Calculated properties

* KRb2Sn2Cl8 in P-1: r2SCAN meta-GGA theoretical density 2.281 g/cm3, ⟨d_NN⟩ 2.794 Å, a-axis lattice constant 8.454 Å, unit-cell parameter b 8.963 Å, lattice constant c 9.266 Å, average nearest-neighbor distance around Sn (CN = 6) 2.762 Å